[r2SCAN+rVV10] amorphous silicon-carbon-oxygen-hydrogen (58 at.% Si, 19 at.% C, 7 at.% O and 16 at.% H, mass density 2.481 g cm⁻³) (remark: a learned potential made the glass): harmonic heat capacity at 100 K = 0.248 kJ/(kg K), harmonic heat capacity at 150 K = 0.420 kJ/(kg K), harmonic heat capacity at 200 K = 0.565 kJ/(kg K), harmonic heat capacity at 250 K = 0.682 kJ/(kg K), harmonic heat capacity at 300 K = 0.775 kJ/(kg K), harmonic heat capacity at 400 K = 0.905 kJ/(kg K)
[r2SCAN+rVV10] amorphous arsenic-tellurium (22 at.% As and 78 at.% Te) (remark: a learned potential made the glass): harmonic heat capacity at 500 K = 0.213 kJ/(kg K), harmonic heat capacity at 600 K = 0.214 kJ/(kg K)
[r2SCAN+rVV10] a-Hf26.9Zr7.2O61.3N4.6 (remark: a learned potential made the glass): harmonic heat capacity at 500 K = 0.343 kJ/(kg K), harmonic heat capacity at 600 K = 0.354 kJ/(kg K)
[r2SCAN+rVV10] a-Si40.6O16N43.4 (remark: a learned potential made the glass): harmonic heat capacity at 100 K = 0.170 kJ/(kg K), harmonic heat capacity at 150 K = 0.320 kJ/(kg K), harmonic heat capacity at 200 K = 0.461 kJ/(kg K), harmonic heat capacity at 250 K = 0.585 kJ/(kg K), harmonic heat capacity at 300 K = 0.691 kJ/(kg K), harmonic heat capacity at 400 K = 0.851 kJ/(kg K)
[r2SCAN+rVV10] a-Al18.2Si13.2P4.3O64.3 (remark: a learned potential made the glass): harmonic heat capacity at 500 K = 0.985 kJ/(kg K), harmonic heat capacity at 600 K = 1.05 kJ/(kg K)
[r2SCAN+rVV10] a-(La0.81Al0.19)2O3 (remark: a learned potential made the glass): harmonic heat capacity at 500 K = 0.407 kJ/(kg K), harmonic heat capacity at 600 K = 0.416 kJ/(kg K)
[r2SCAN+rVV10] a-Si24.8Zr7.1La5.6O43.1N19.4 (remark: a learned potential made the glass): harmonic heat capacity at 500 K = 0.663 kJ/(kg K), harmonic heat capacity at 600 K = 0.700 kJ/(kg K)
[r2SCAN+rVV10] a-Hf20.8Zr17.7O30.8N30.8 (remark: a learned potential made the glass): harmonic heat capacity at 500 K = 0.357 kJ/(kg K), harmonic heat capacity at 600 K = 0.369 kJ/(kg K)
[r2SCAN+rVV10] amorphous arsenic-antimony-phosphorus-sulfur (50 at.% As, 9 at.% Sb, 9 at.% P and 32 at.% S) (remark: a learned potential made the glass): harmonic heat capacity at 500 K = 0.393 kJ/(kg K), harmonic heat capacity at 600 K = 0.396 kJ/(kg K)
[r2SCAN meta-GGA] amorphous Ni44Pt31P25 (remark: a learned potential made the glass): harmonic heat capacity at 500 K = 0.257 kJ/(kg K), harmonic heat capacity at 600 K = 0.259 kJ/(kg K)
[r2SCAN+rVV10] a-Zn23.2In9.5Sn8.2Ga2.2O57 (remark: a learned potential made the glass): harmonic heat capacity at 500 K = 0.489 kJ/(kg K), harmonic heat capacity at 600 K = 0.503 kJ/(kg K)
[r2SCAN+rVV10] a-Sn26.4Ga8.3O65.3 (remark: a learned potential made the glass): harmonic heat capacity at 100 K = 0.159 kJ/(kg K), harmonic heat capacity at 150 K = 0.242 kJ/(kg K), harmonic heat capacity at 200 K = 0.306 kJ/(kg K), harmonic heat capacity at 250 K = 0.355 kJ/(kg K), harmonic heat capacity at 300 K = 0.392 kJ/(kg K), harmonic heat capacity at 400 K = 0.438 kJ/(kg K)
[r2SCAN+rVV10] amorphous Al82Sr13Zr5 oxide (remark: a learned potential made the glass): harmonic heat capacity at 100 K = 0.225 kJ/(kg K), harmonic heat capacity at 150 K = 0.368 kJ/(kg K), harmonic heat capacity at 200 K = 0.491 kJ/(kg K), harmonic heat capacity at 250 K = 0.592 kJ/(kg K), harmonic heat capacity at 300 K = 0.671 kJ/(kg K), harmonic heat capacity at 400 K = 0.780 kJ/(kg K)
[r2SCAN meta-GGA] nickel-iron-silicon-boron metallic glass (36 at.% Ni, 33 at.% Fe, 17 at.% Si and 14 at.% B) (remark: a learned potential made the glass): harmonic heat capacity at 100 K = 0.243 kJ/(kg K), harmonic heat capacity at 150 K = 0.345 kJ/(kg K), harmonic heat capacity at 200 K = 0.407 kJ/(kg K), harmonic heat capacity at 250 K = 0.445 kJ/(kg K), harmonic heat capacity at 300 K = 0.471 kJ/(kg K), harmonic heat capacity at 400 K = 0.499 kJ/(kg K)
[r2SCAN+rVV10] amorphous gallium-germanium-arsenic-selenium (12 at.% Ga, 46 at.% Ge, 11 at.% As and 31 at.% Se) (remark: a learned potential made the glass): harmonic heat capacity at 500 K = 0.328 kJ/(kg K), harmonic heat capacity at 600 K = 0.330 kJ/(kg K)
[r2SCAN+rVV10] a-Hf26Sc11.7O48N14.3 (remark: a learned potential made the glass): harmonic heat capacity at 500 K = 0.364 kJ/(kg K), harmonic heat capacity at 600 K = 0.376 kJ/(kg K)